Computed values

With HSE06, we obtain for Ir on Ti's site in rutile TiO2 (P42/mnm) (charge 0, spin 1/2, about C2h symmetry, nucleus: O with 3 Ti at 1.94 to 1.99 Å, 4.08 Å from the atom with the most spin, mean of 4 alike) a ¹⁷O Fermi contact term of -0.65 MHz, an anisotropic ¹⁷O hyperfine coupling constant b (A∥ = a + 2b) of -0.60 MHz, a ¹⁷O C_Q of 1.70 MHz, an EFG asymmetry parameter η of 0.87, a Voronoi spin population of the atom of 0.003 electrons and an atomic p spin population ρ_p (PAW sphere) of 0.002 electrons.
Calculations on a Zn dopant on an Al site next to an interstitial H atom (Zn_Al–H_i) in aluminum nitride (net spin moment: 0 μB for charge 0, 1 μB for charge -1, metastable defect configuration for charge 0) with r2SCAN (remark: one charge is never the lowest (negative U); one vibration describes it poorly; from an extrapolated curve; such barriers missed their lab check, and real ones can be far lower) yield a classical electron capture barrier at charge 0 from the configuration coordinate diagram of 0.99 eV and a ΔE_b for e⁻ capture (Marcus), initial charge state 0 of 0.94 eV.
Calculations on MoOCl4(ads) → MoOCl3(ads) + Cl(ads) on Si-terminated Mo3Si(110) at an Cl precoverage of 7.4 nm⁻² (supercell area of 1.35 nm²) with RPBE//rev-vdW-DF2 (remark: the layer rearranges into a higher form than its reference, and a lower one may exist; only an estimate, as no saddle converged; it binds differently on the clean surface) yield a TS energy shift, covered minus clean surface, gas-referenced of 4.86 eV.
With a mean-field microkinetic model on RPBE//rev-vdW-DF2 (worse than guessing on published processes), we obtain for thermal ALD of CuAl on Al/Cu-terminated η2-CuAl(001) (axes b < c < a) from Cu(hfac)2, then AlCl3, then H2 (doses: 10 Pa for 2 s then 100 Pa for 10 s then 100 Pa for 10 s, with 5 s purges, hfac: hexafluoroacetylacetonate) (remark: this model missed its lab check; the precursor already loosens a ligand as it lands; the model has no sink for the precursor's carbon, so any that stays limits growth; saturation is unsure, as dense layers rebuild the surface; no growth of CuAl, with solid C favoured; that may be false, as this functional puts deposition too far uphill) a net GPC (Al, 400 °C) of -0.060 atoms/nm² and a net GPC (Cu, 400 °C) of -0.060 atoms/nm².
Calculations on the reaction H2O* + O* → 2 OH* on Rh(211) precovered with 7.5 O per nm² (1.07 nm² cell) with r2SCAN+rVV10//rev-vdW-DF2 (remark: not checked against measurements; the slab's lower magnetic state isn't used) yield an energy of reaction with all species adsorbed separately of -0.85 eV.
With r2SCAN, we obtain for interstitial hydrogen in amorphous indium tin zinc oxide (In:Sn:Zn = 1:1:1) (charge -1, H coordinated by Zn at 1.56 Å and Sn at 1.95 Å, nearest-neighbour O of H at 2.46 Å) (remark: a learned potential made the glass; this method's wavenumbers just missed their lab check) a top harmonic frequency among the H vibrations of 1872 cm⁻¹ and a Bader charge of H of -0.42 e.
Calculations on a C atom (bonded to 3 H and Cl) of intact adsorbed CH3Cl on bare (111)-oriented copper surface (coverage 1.14 × 10¹⁴ cm⁻²) with RPBE ΔSCF on r2SCAN+rVV10 geometries yield a C 1s BE (vs. E_F, one-point calibration to experiment) of 285.72 eV.
Calculations on a surface Ti atom (bonded to 5 N, and to Cl of the adsorbate; level with the adsorbate-free surface's top heavy atom; one of 3 alike) beside reacted GaCl3 (split into ClGa (on Ti) and 2 × Cl (on Ti)) on bare TiN(100) (coverage 0.86 per nm²) with RPBE ΔSCF on r2SCAN+rVV10 geometries (remark: its lab check passed, but had no case like this; its calibration, in a metal, may not carry over; other products may be lower) yield a Ti 2p3/2 BE (vs. E_F, one-point calibration to experiment) of 455.09 eV.
With r2SCAN+rVV10, we obtain for a free-standing (110) film of 10 cation layers cut from zinc blende (F-43m) GaN (indexed on a 4.5 × 4.5 × 4.5 Å cell, 2×2 cell, with 3 H2O taken up on each face per 57 Å² cell) (remark: not checked against measurements) an average M–NH bond length for surface NH coordinated to 2 cations of 1.95 Å, an average Bader charge of surface NH bonded to 2 cations of -1.02 e, an average M–NH bond length for surface NH coordinated to 3 cations of 1.98 Å, an average Bader charge of surface NH bonded to 3 cations of -1.04 e, a mean d(M–NH2) for surface NH2 bonded to 1 cation of 1.89 Å and a mean net Bader charge of NH2 attached to 1 cation at the surface of -0.53 e.
Calculations on Be on Ga's site next to Ca on Ga's site in β-Ga2O3 (C2/m) (charge 0, on the Ga site with 4 O at 1.84 to 1.87 Å and the Ga site with 6 O at 1.94 to 2.08 Å, atom: Be with 4 O at 1.57 to 1.72 Å, part of the defect) with HSE06 ΔSCF on r2SCAN geometries (remark: such values missed their lab check, which had only other elements) yield a Be 1s core-level binding energy shift relative to substitutional Be on the Ga site in charge state -1 of 0.98 eV.
With HSE06, we obtain for a Ta dopant on a Hf site next to a Zr dopant on a Hf site (Ta_Hf–Zr_Hf) in ferroelectric orthorhombic hafnia (charge -1, spin 1, about C1 symmetry, nucleus: Zr with 7 O at 2.06 to 2.32 Å, part of the defect, 3.34 Å from the atom with the most spin) (remark: not checked against measurements; the electron may be partly the host's own) a quadrupolar coupling constant of ⁹¹Zr of 17.7 MHz and an EFG asymmetry parameter η of 0.63.
With HSE06 ΔSCF on r2SCAN+rVV10 geometries, we obtain for a C atom (bonded to H, 2 C and Ru, and to Si of the surface) of intact adsorbed (benzene)(1,3-cyclohexadiene)ruthenium on dried a-SiO2 with strained, exposed Si atoms and 1.4 free OH groups per nm² (coverage 0.69 × 10¹⁴ cm⁻²) (remark: not checked against measurements; one small patch, and a learned potential made the glass; the surface is metastable, as it has a lower form) a core-level C 1s binding-energy shift (relative to C bonded to H, 2 C and Ru in gaseous Ru(C6H6)(chd), 1.43, 1.52 and 2.16 Å from its heavy neighbours) of 2.05 eV.